Computed values

loss of one O atom from adsorbed MoO2F2 to the Mo(110) surface, leaving MoOF2* and O*, at an aluminum precoverage of 14.3 atoms per nm², cell cross-section 1.12 nm^2
functional: RPBE//rev-vdW-DF2
remark: an adsorbed state may be short-lived; it may split as it lands
transition-state energy relative to the adsorbed reactant: 0.36 eV

the reaction Cu(Cp)* → Cu(cyclo[CCHCHCHCH])* + H* on Al/Cu-terminated η2-CuAl(001) (axes b < c < a)
functional: RPBE//rev-vdW-DF2
transition-state energy relative to the adsorbed reactant: 1.49 eV

reaction CoH(PF3)4* → CoH(PF3)3* + PF3* on the Co/Si termination of CoSi(100) precovered by I at 3.8 per nm², cell cross-section 1.56 nm^2
functional: RPBE//rev-vdW-DF2
remark: the search may have missed a lower arrangement of the layer; the reactant is unbound in this method, so this means little
transition-state energy relative to the adsorbed reactant: 2.60 eV

surface reaction Ru(acac)3(ads) → Ru(acac)2(ads) + acac(ads) on Ru(10-15) at an initial B coverage of 10.6 nm⁻², 1.69 nm² cell, acac: acetylacetonate
functional: RPBE//rev-vdW-DF2
remark: the surface itself rearranges; the program warned about an electronic state; the search may have missed a lower arrangement of the layer; DFT didn't follow the whole path
transition-state energy relative to the adsorbed reactant: 0.82 eV

the reaction Rh(C2H4)2(Cp)* → Rh(cyclo[CCHCHCHCH])(C2H4)2* + H* on Rh(100)
functional: r²SCAN+rVV10//rev-vdW-DF2
remark: the same calculation in rev-vdW-DF2 missed its lab check; an adsorbate's ring lies on the surface, and has nearly left its metal; the barrier may be far too high, as the path may not begin at the reactant's lowest pose
transition-state energy relative to the adsorbed reactant: 0.38 eV

CHCCHCH2CHC(a) → CCHCH2CHC(a) + CH(a) on the platinum (111) surface
functional: rev-vdW-DF2
remark: this method missed its lab check; the saddle has no imaginary mode on a rigid slab
transition-state energy relative to the adsorbed reactant: 0.93 eV

dissociation of adsorbed HCOOH into adsorbed CHOH and O on CH2CHCH2-precovered Ir(211) (1.8 CH2CHCH2 per nm²), cell cross-section 1.09 nm^2
functional: rev-vdW-DF2
remark: this method missed its lab check on clean surfaces' barriers
transition-state energy relative to the adsorbed reactant: 0.71 eV
Ea of the reverse step, with the products adsorbed apart as the reference: 1.21 eV
ΔΔE_TS (covered − clean, each vs. gas phase): 0.09 eV

surface reaction Al(CH2CHCH2)Cl_ads → AlCl_ads + CH2CHCH2_ads on Ni2Al3(10-11), Al termination
functional: optB88-vdW//rev-vdW-DF2
remark: the same calculation in rev-vdW-DF2 missed its lab check
transition-state energy relative to the adsorbed reactant: 0.72 eV

CH3OH(ads) → CH3O(ads) + H(ads) on Ti5Si3(0001) with mixed Si/Ti termination
functional: optB88-vdW//rev-vdW-DF2
remark: the same calculation in rev-vdW-DF2 missed its lab check; the program warned about an electronic state; the saddle is mainly another motion than the bond's breaking
transition-state energy relative to the adsorbed reactant: 0.18 eV
ETS relative to the gas-phase reactant: -0.92 eV

the reaction Al(N(CH3)2)(Me-amd)* → Al(Me-amd)* + N(CH3)2* on Al-terminated NiAl(100), Me-amd: N,N'-dimethylacetamidinate
functional: r²SCAN+rVV10//rev-vdW-DF2
remark: the same calculation in rev-vdW-DF2 missed its lab check
transition-state energy relative to the adsorbed reactant: 1.15 eV

the reaction AlH3(N(CH3)3)* → AlH3* + N(CH3)3* on Al-terminated RuAl(100) precovered with 22.3 Ru per nm², 1.07 nm² cell
functional: r²SCAN+rVV10//rev-vdW-DF2
remark: the same calculation in rev-vdW-DF2 missed its lab check on clean surfaces' barriers; a bond is so stretched that an adsorbate may be little more than its pieces; the program warned about an electronic state; a pose with a barely broken bond is lower; an adsorbed state may be short-lived; it may split as it lands; the layer has a lower arrangement that the search missed; the layer is metastable
transition-state energy relative to the adsorbed reactant: 1.75 eV

the reaction Cu(P(CH3)3)(Cp)* → Cu(cyclo[CCHCHCHCH])(P(CH3)3)* + H* on Al/Cu-terminated θ-CuAl2(101)
functional: r²SCAN+rVV10//rev-vdW-DF2
remark: the same calculation in rev-vdW-DF2 missed its lab check; a bond is so stretched that an adsorbate may be little more than its pieces
transition-state energy relative to the adsorbed reactant: 1.08 eV

reaction SiN(CH3)2* → N(CH3)2* + Si* on Ru/Si-terminated CsCl-type RuSi(110) precovered with 14.4 Si per nm², cell cross-section 0.97 nm^2
functional: rev-vdW-DF2
remark: this method missed its lab check on clean surfaces' barriers; the surface itself rearranges
transition-state energy relative to the adsorbed reactant: 0.80 eV
ΔΔE_TS (covered − clean, each vs. gas phase): 0.34 eV

reaction Ni(iPr-dad)2* → Ni(iPr-dad)* + iPr-dad* on Ni/Si-terminated NiSi(111) precovered with 1.3 N(CH3)2 per nm², 1.54 nm² cell, iPr-dad: 1,4-diisopropyl-1,4-diazabutadiene
functional: r²SCAN+rVV10//rev-vdW-DF2
remark: the same calculation in rev-vdW-DF2 missed its lab check on clean surfaces' barriers; the barrier may be too high, as the path starts above the reactants' lowest state; DFT didn't follow the whole path
transition-state energy relative to the adsorbed reactant: 0.52 eV

reaction AlH2(N(CH3)3)* → AlH2* + N(CH3)3* on Al-terminated D023-ZrAl3(110)
functional: rev-vdW-DF2
remark: this method missed its lab check
transition-state energy relative to the adsorbed reactant: 0.63 eV

the reaction NbF5* → NbF4* + F* on Si-terminated NbSi2(10-12) precovered with 9.8 H per nm², 1.53 nm² cell
functional: rev-vdW-DF2
remark: this method missed its lab check on clean surfaces' barriers; it may split as it lands; the layer rearranges into a higher form than its reference, and a lower one may exist
transition-state energy relative to the adsorbed reactant: 0.43 eV

SiH2Cl2* dissociation into SiH2Cl* and Cl* on Si-terminated TaSi2(10-12) with 15.7 preadsorbed F atoms per nm², cell cross-section 1.53 nm^2
functional: rev-vdW-DF2
remark: this method missed its lab check on clean surfaces' barriers; the surface itself rearranges; the layer rearranges into a lower form than its reference; it may split as it lands; the layer has a lower arrangement that the search missed; counts from the reactant's rearranged layer; the top may be too high, as its layer is in a higher form than the reactant's; the search may have missed a lower arrangement of the layer; may include a further rebuilding of the surface
transition-state energy relative to the adsorbed reactant: 2.99 eV

reaction Hf(cyclo[CCHCHCHCH])(NH)Cl* → Hf(cyclo[CCHCHCHCH])(NH)* + Cl* on Hf/N-terminated HfN(100)
functional: rev-vdW-DF2
remark: this method missed its lab check
transition-state energy relative to the adsorbed reactant: 1.00 eV

reaction Ta(NH3)Cp2* → TaCp2* + NH3* on N-terminated ε-TaN(10-11)
functional: optB88-vdW//rev-vdW-DF2
remark: the same calculation in rev-vdW-DF2 missed its lab check
transition-state energy relative to the adsorbed reactant: 0.62 eV

reaction Sc(Me-amd)Cp2* → Sc(CH3NC(CH3)NCH2)Cp2* + H* on Al/Sc-terminated Al3Sc(111) precovered with 3.4 C2H5 per nm², 2.03 nm² cell, Me-amd: N,N'-dimethylacetamidinate
functional: r²SCAN+rVV10//rev-vdW-DF2
remark: the same calculation in rev-vdW-DF2 missed its lab check on clean surfaces' barriers
transition-state energy relative to the adsorbed reactant: 1.48 eV
ETS relative to the gas-phase reactant: 0.64 eV

reaction Ni(CH2CHCH2)2* → Ni(CH2CHCH2)* + CH2CHCH2* on Ni-terminated δ-Ni2Si(100) (axes b < a < c) precovered with 7.6 H per nm², cell cross-section 1.05 nm^2
functional: RPBE//rev-vdW-DF2
transition-state energy relative to the adsorbed reactant: 0.04 eV
ETS relative to the gas-phase reactant: -0.67 eV